First-principles data

formula & space group & system & method & remark & binding energy (positive if they attract) [eV] \\
\hline
ruthenium metal & P63/mmc, hexagonal & interstitial N paired with Cl sitting off-centre in the Ru vacancy, 96-site cell, pair separation 2.50 Å, no common host neighbours, Cl with 3 and N with 5 Ru neighbours & RPBE on rescaled r2SCAN geometries & not checked against measurements; may include binding to the vacancy beside Cl; the interaction reaches far, so further shells and periodic images may matter & 0.972 \\